DFT results

| formula | space group | system | functional | remark | thermoelectric power at 600 K and a carrier density of 1e+18 cm⁻³ [μV K⁻¹] | thermoelectric power at 600 K and a carrier density of 1e+19 cm⁻³ [μV K⁻¹] | thermoelectric power at 600 K and a carrier density of 1e+20 cm⁻³ [μV K⁻¹] | thermoelectric power at 600 K and a carrier density of 1e+21 cm⁻³ [μV K⁻¹] |
|---|---|---|---|---|---|---|---|---|
| Zn6VO4(PO4)3 | P1, No. 1 | hole transport | HSE06+SOC | The holes are so heavy that they may hop rather than move in bands, which the calculation assumes | 789 | 590 | 392 | 197 |